DFT results

At the PBE level, the (110) surface of K2NaCl3 in I4/mmm (9.3 Å film) shows an average nearest-neighbor distance of 2.924 Å, an extent of the slab's atomic coordinates along the surface normal of 6.389 Å and a minimum distance between any two atoms of 2.759 Å.
According to PBE, the (11-20) face of TaSiC₂ in #160 (film 8.0 angstroms in thickness) has an average nearest-neighbor distance of 1.912 Å, an extent of the slab's atomic coordinates along the surface normal of 6.566 Å and a minimum distance between any two atoms of 1.813 Å.
According to PBEsol, the (100) face of MoP₂ in #12 (film 7.4 angstroms in thickness) has an average nearest-neighbor distance of 2.401 Å, an extent of the slab's atomic coordinates along the surface normal of 5.565 Å and a minimum distance between any two atoms of 2.264 Å.
At the PBE level, the (11-20) surface of InGa4As5 in R3m (4.1 Å film) shows an average nearest-neighbor distance of 2.454 Å, an extent of the slab's atomic coordinates along the surface normal of 2.920 Å and a minimum distance between any two atoms of 2.430 Å.
According to PBEsol, the (001) face of beta-PtI₂ in #14 (film 10.2 angstroms in thickness) has an average nearest-neighbor distance of 2.597 Å, an extent of the slab's atomic coordinates along the surface normal of 10.13 Å and a minimum distance between any two atoms of 2.578 Å.
At the PBE+D3(BJ) level, an ultrathin sheet of CdSn₅O₆ in #25 (2 ML) shows an average nearest-neighbor distance of 2.191 Å, a separation of the outermost nuclei along the surface normal of 7.104 Å and an average interlayer spacing of 4.762 Å.
According to PBEsol, the (010) face of Zr₂NiZnAl₂ in #12 (film 5.7 angstroms in thickness) has an average nearest-neighbor distance of 2.557 Å, an extent of the slab's atomic coordinates along the surface normal of 4.206 Å and a minimum distance between any two atoms of 2.316 Å.
According to PBEsol, the (11-20) surface of NiAl6 in R-3m (7.1 Å film) has an average nearest-neighbor distance of 2.595 Å, an extent of the slab's atomic coordinates along the surface normal of 5.654 Å and a minimum distance between any two atoms of 2.319 Å.
At the PBEsol level, the (10-10) face of Ti₃CN₂ in #164 (film 10.4 angstroms in thickness) shows an average nearest-neighbor distance of 2.006 Å, an extent of the slab's atomic coordinates along the surface normal of 9.139 Å and a minimum distance between any two atoms of 1.885 Å.
According to PBE, the (100) face of NiFe in #12 (film 16.5 angstroms in thickness) has an average nearest-neighbor distance of 2.485 Å, an extent of the slab's atomic coordinates along the surface normal of 14.42 Å and a minimum distance between any two atoms of 2.460 Å.
At the PBEsol level, the (100) face of Hg₂MgSTe₂ in #44 (film 6.7 angstroms in thickness) shows an average nearest-neighbor distance of 2.617 Å, an extent of the slab's atomic coordinates along the surface normal of 5.117 Å and a minimum distance between any two atoms of 2.398 Å.
According to PBE, the (100) face of ZrGa₃ in #139 (film 7.8 angstroms in thickness) has an average nearest-neighbor distance of 2.771 Å, an extent of the slab's atomic coordinates along the surface normal of 6.176 Å and a minimum distance between any two atoms of 2.749 Å.
According to PBEsol, the (110) face of ordered Zr₀.₅Ti₀.₅N in #123 (film 8.8 angstroms in thickness) has an average nearest-neighbor distance of 2.104 Å, an extent of the slab's atomic coordinates along the surface normal of 6.766 Å and a minimum distance between any two atoms of 1.978 Å.
At the PBE level, the (001) face of rock salt LaTe in #225 (film 9.7 angstroms in thickness) shows an average nearest-neighbor distance of 3.151 Å, an extent of the slab's atomic coordinates along the surface normal of 6.854 Å and a minimum distance between any two atoms of 3.046 Å.
According to PBE, the (100) face of TiCoNiSi₆ in #107 (film 7.3 angstroms in thickness) has an average nearest-neighbor distance of 2.351 Å, an extent of the slab's atomic coordinates along the surface normal of 5.831 Å and a minimum distance between any two atoms of 2.241 Å.
According to PBE+D3(BJ), an ultrathin sheet of MoReS₄ in #12 (2 ML) has an average nearest-neighbor distance of 2.388 Å, a separation of the outermost nuclei along the surface normal of 9.315 Å and an average interlayer spacing of 6.029 Å.
According to PBE+D3(BJ), an ultrathin sheet of ordered HfSnSe₁.₅S₂.₅ in #8 (layer number N = 1) has an average nearest-neighbor distance of 2.583 Å, a separation of the outermost nuclei along the surface normal of 3.264 Å, a lattice parameter a of 7.360 Å and a unit cell dimension b of 12.99 Å.
According to PBEsol, the (110) face of PbSn in #51 (film 11.8 angstroms in thickness) has an average nearest-neighbor distance of 3.073 Å, an extent of the slab's atomic coordinates along the surface normal of 8.665 Å and a minimum distance between any two atoms of 3.013 Å.
According to PBE, the (11-20) surface of AuFeSe2 in R3m (4.1 Å film) has an average nearest-neighbor distance of 2.427 Å, an extent of the slab's atomic coordinates along the surface normal of 2.230 Å and a minimum distance between any two atoms of 2.404 Å.
According to PBE+D3(BJ), an ultrathin sheet of WS₂ in #194 (3 ML) has an average nearest-neighbor distance of 2.409 Å, a separation of the outermost nuclei along the surface normal of 15.32 Å and an average interlayer spacing of 6.084 Å.
At the r2SCAN level, the (11-20) surface of MgScGaO4 in R3m (6.6 Å film) shows an average nearest-neighbor distance of 1.927 Å, an extent of the slab's atomic coordinates along the surface normal of 5.258 Å and a minimum distance between any two atoms of 1.851 Å.
According to rVV10, an ultrathin sheet of CdI2-type FeBr₂ (4 ML) has an average nearest-neighbor distance of 2.639 Å, a separation of the outermost nuclei along the surface normal of 21.60 Å and an average interlayer spacing of 6.189 Å.
At the r2SCAN+D3(BJ) level, an ultrathin sheet of YCl in #166 (2 ML) shows an average nearest-neighbor distance of 2.765 Å, a separation of the outermost nuclei along the surface normal of 15.64 Å and an average interlayer spacing of 9.316 Å.
According to PBEsol, the (001) face of MoFe₂B₄ in #71 (film 12.5 angstroms in thickness) has an average nearest-neighbor distance of 1.938 Å, an extent of the slab's atomic coordinates along the surface normal of 10.82 Å and a minimum distance between any two atoms of 1.779 Å.